Calculated properties

| Crystal | Case | Theory | Remark | Smallest Sb-Sb separation within the cluster [angstrom] | Minimum distance to surface Pt atoms [angstrom] | net atomic charge summed over the cluster, Bader method [e] | Total Hirshfeld spin moment of the cluster [Bohr magnetons] | Cluster/support interaction energy with the isolated cluster kept at its adsorbed geometry (positive for attraction) [eV] |
|---|---|---|---|---|---|---|---|---|
| cluster of 6 Sb atoms on Pt(111) | lowest flat-lying form | r2SCAN+rVV10 | the program warned about an electronic state | 3.25 | 2.53 | 3.67 | 0.0 | 21.47 |